Simulation summary

Within r2SCAN meta-GGA, an In atom (neighbours O at 2.05, 2.08, 2.14, 2.14 and 2.21 Å; nearest metal Ga at 2.93 Å) in amorphous InGaZnO4 (no defects, quench #4) (remark: not checked against measurements; a learned potential made the glass) is found to have an In 1s BE shift (initial state only) vs. mean In BE of the defect-free film of -0.41 eV. the gas-phase ion-pair formation e⁻ + Ru(iPrCp)2 → Ru(iPrCp)⁺ + iPrCp⁻ + e⁻ was studied in r²SCAN-D4//ωB97X-D3(BJ) (remark: not checked against measurements), where its minimum energy thermochemically required for the reaction at 0 K equals 9.72 eV. a SiH2I2 surface species on C54-TiSi2(131) with Si and Ti in the outermost layer (axis lengths a < b < c) was studied in optB88-vdW//rev-vdW-DF2 (remark: the same calculation in rev-vdW-DF2 missed its lab check on binding energies; an adsorbate has partly split; some starts fell apart, so it may be short-lived), where its Gibbs free energy change on adsorption (harmonic) at 200 °C and 10 Pa equals -0.98 eV, its Gibbs free energy change on adsorption (harmonic) at 300 °C and 10 Pa equals -0.72 eV and its Gibbs free energy change on adsorption (harmonic) at 400 °C and 10 Pa equals -0.46 eV. Within PBE0-D3(BJ)//ωB97X-D3(BJ), the gas-phase dissociative electron attachment e⁻ + BMe2(OH) → BMe2⁻ + OH (remark: not checked against measurements) is found to have a minimum energy thermochemically required for the reaction at 0 K of 6.31 eV. Within HSE06 (partly with r²SCAN force constants) + T-matrix and Boltzmann transport, substitutional C on the O site in beta-Ga2O3 (No. 12) (O site (CN = 3, incl. 2 Ga_tet), net charge +4, off-site C after relaxation, interstitial-vacancy-pair-like, excl. free-carrier scattering, defect conc. 1E20/cm3) (remark: the same calculation in r2SCAN missed its lab check on dopants that give free carriers; the defect's scattering is probably a little low; rough, as an atom is too loosely held to be harmonic) is found to have an average inverse relaxation time for phonon-defect scattering at 1.5 THz (force-constant change ΔK only) of 77 ns⁻¹, an average inverse relaxation time for phonon-defect scattering at 2 THz (force-constant change ΔK only) of 120 ns⁻¹, an average inverse relaxation time for phonon-defect scattering at 3 THz (force-constant change ΔK only) of 260 ns⁻¹, an average inverse relaxation time for phonon-defect scattering at 4 THz (force-constant change ΔK only) of 260 ns⁻¹ and an average inverse relaxation time for phonon-defect scattering at 6 THz (force-constant change ΔK only) of 220 ns⁻¹. Within transition-state theory on HSE06-D3(BJ)//r²SCAN+rVV10, the reaction O-H* + Ru(EtCp)2 → O-Ru(EtCp)* + EtCpH (Ru(EtCp)2 = bis(ethylcyclopentadienyl)ruthenium) at a full inhibitor layer of bis(dimethylamino)dimethylsilane (bound by SiMe2(NMe2)2 + H* → SiC4H12N* + C2H7N; 2.1 per nm²) on amorphous SiO2 with 4.1 OH per 100 Å² of surface (supercell area 1.45 nm², p_gas = 10 Pa) (remark: not checked against measurements; one patch of a glass that a learned potential made; the slab has a lower form; with estimated vibrations) is found to have a log10(net TOF / s⁻¹) at 150 °C, without competing reactions of -35.0, a log10(net TOF / s⁻¹) at 250 °C, without competing reactions of -29.0 and a log10(net TOF / s⁻¹) at 350 °C, without competing reactions of -24.8. Within TASK, an O vacancy with added H near the interface of amorphous SiO2 on amorphous InGaZnO4 (0.7 Å into the amorphous InGaZnO4 from interface 2) (remark: one site in one model; shallow levels aren't counted; the passivant doesn't stay bonded at the defect; includes a wider rearrangement of the stack; its depth differs with its charge) is found to have a stable charge state q at EF = EV (amorphous InGaZnO4) of 3 e and a most stable charge state when EF lies at the CBM of a-InGaZnO4 of 1 e. Si dangling-bond defect of the N_2O≡Si type near the interface of Si2N2O on Si(001) (3.5 Å into the amorphous Si2N2O from interface 1, total charge 0, reaction: Si-H + HF → Si-F + H2) was studied in r²SCAN + harmonic transition-state theory (remark: one path at one site in one model; only H's modes are counted; no tunnelling; not checked against measurements), where its forward kinetic isotope effect, kH/kD, at 125 °C equals 3.6 and its forward kinetic isotope effect, kH/kD, at 400 °C equals 2.3. Within rev-vdW-DF2 on r²SCAN+rVV10 geometries, a single P atom on a pristine freestanding h-BN monolayer (remark: barely checked against measurements) is found to have an E_bind at the global-minimum site (free-atom reference, bound states positive) of 0.16 eV. Within r2SCAN meta-GGA, Sb substituting for Si at the Σ9 (221)[1-10] symmetric tilt grain boundary in fluorite CoSi2 (most stable site, one solute atom per 1.27 nm²) is found to have a closest Sb-Co separation at the solute atom of 2.45 angstrom, a closest Sb-Si separation at the solute atom of 2.71 angstrom, a Bader partial charge of the Sb impurity atom of 0.36 e and a Sb solute Voronoi volume of 16.5 Å3. the Σ19 (532)[-111] symmetric tilt grain boundary in CsCl-type IrAl was studied in r2SCAN meta-GGA (remark: may depend on the cell's size), where its r_max of interstitial sites (site centre to nearest nucleus) equals 2.15 angstrom. Within RPBE//rev-vdW-DF2, the OH overlayer on ZrSi2(021) (Si termination, c < a < b) (surface cell area 0.92 nm²) (remark: not checked against measurements; the surface itself rearranges; at best metastable in rev-vdW-DF2) is found to have an average formation energy per adsorbate at a coverage of 13.1 nm⁻², relative to gas-phase H2O and H2 of -0.75 eV.